SevenNet-0 (machine-learned potential) gives a neutral vacant Au site (VAu) in NaAuF4 (sodium tetrafluoroaurate) (#140) (supercell size: 24 atoms, reference: pure elements) a defect formation energy of 4.35 eV.